Calculated properties

According to optB88-vdW//rev-vdW-DF2, the reaction Ru(acac)2(CO)2* → Ru(acac)2(CO)* + CO* on Ru(10-15) precovered with 4.1 CH3 per nm² (1.69 nm² cell, acac: acetylacetonate) (remark: the same calculation in rev-vdW-DF2 missed its lab check on clean surfaces' barriers) has an activation energy from the adsorbed reactant of 0.08 eV.
According to HSE06 hybrid DFT, a regular Si-O bond near the interface of SiO2 on Si(001) (0.7 Å into the amorphous SiO2 from interface 1, total charge 0, reaction: among the atoms of Si-O + HF, a step that breaks F-H and forms Si-F and O-H) (remark: one path at one site in one model; not checked against measurements) has a formation energy of the final state from the neutral site and gas-phase HF of 0.70 eV.
At the r2SCAN meta-GGA level, a Zn atom (bonded to 4 O; 2.37 Å from the defect) at interstitial H (charge -1; as a hydroxyl; nearest metals Zn at 2.4 Å, Zn at 2.5 Å, In at 2.7 Å, In at 2.8 Å and In at 3.0 Å) in amorphous In-Zn-O with In:Zn = 2:1 (remark: such values missed their lab check; a learned potential made the glass; metals trap two of the electrons, and in HSE06 such forms are almost never as stable as charge +1; includes a lasting rearrangement of the glass) shows a QCC C_Q for Zn-67 of 21.1 MHz and an asymmetry parameter of the nuclear quadrupole interaction of 0.49.
At the r2SCAN meta-GGA level, interstitial Ru (Ruᵢ) diffusion in cubic BAs [F-43m, #216] (path: the lowest for long-range travel, charge 0) (remark: not checked against measurements) shows an activation energy for migration under hydrostatic strain, volume change -1.5% of 2.145 eV, an activation energy for migration under hydrostatic strain, volume change +1.5% of 1.988 eV, a migration energy at -2% biaxial strain in the (001) plane for the most favorable orientation of 2.069 eV, a migration energy at +2% biaxial strain in the (001) plane for the most favorable orientation of 1.817 eV, an activation energy for migration in the most favorable orientation, uniaxially stressed along [110] to -1% strain of 2.051 eV and an activation energy for migration in the most favorable orientation, uniaxially stressed along [110] to +1% strain of 1.957 eV.
At the G0W0@ωB97X-D3(BJ)//ωB97X-D3(BJ) level, gaseous SnH3(vinyl) (name: trihydrido(vinyl)tin) (remark: not checked against measurements) shows an electron binding energy of occupied level 2, numbered downward from the highest with degenerate levels taken together of 10.9 eV, an electron binding energy of occupied level 3, numbered downward from the highest with degenerate levels taken together of 11.8 eV, an electron binding energy of occupied level 4, numbered downward from the highest with degenerate levels taken together of 14.2 eV, an electron binding energy of occupied level 5, numbered downward from the highest with degenerate levels taken together of 15.6 eV, an electron binding energy of occupied level 6, numbered downward from the highest with degenerate levels taken together of 17.1 eV and an electron binding energy of occupied level 7, numbered downward from the highest with degenerate levels taken together of 19.2 eV.
According to r2SCAN meta-GGA, interstitial He in NiSi₂ [Fm-3m, #225] (preferred site, He with 8 Si and 6 Ni as neighbors, referenced to gas-phase He) (remark: not checked against measurements) has an E_sol (no ZPE) of 1.76 eV and a solution energy E_sol including zero-point energy of 1.88 eV.
At the LAK on r2SCAN geometries level, hexagonal SiC (4H, P6₃mc) with 1.3×10²¹ Zn atoms/cm³ occupying 2.78% of the Si positions (neutral dopant in a periodic supercell, hexagonal site with 4 C neighbors, undoped r2SCAN lattice parameters, 3m site symmetry, without SOC) (remark: not checked against measurements; another form is close in energy, and other methods may prefer it; the valence band edge is ill-defined) shows a doping-induced energy shift of the lowest VBM sublevel, majority spin of -0.279 eV, a spectral weight carried by the lowest level split from the top of the valence band, for majority spin of 39 %, an energy of the second-lowest majority-spin VBM-derived level relative to the undoped VBM of 0.220 eV and a majority-spin spectral weight of the second-lowest VBM sublevel of 58 %.
According to PBE0-D3(BJ) on r2SCAN+rVV10 geometries, one Ne atom in amorphous Sc2O3 (remark: not checked against measurements; a learned potential made the glass; in some cells one of the path's saddles is unconfirmed, so the barrier may be too low, or a lower path may be missing, or the gas only turns or shifts at the saddle) has a median permeation activation energy E_P (5 cells, maximum along the most favorable pathway through the glass, measured from the free gas) of 2.70 eV and a median diffusion barrier over 5 cells (highest point on the lowest-barrier path through the glass, relative to the lowest-energy site) of 1.84 eV.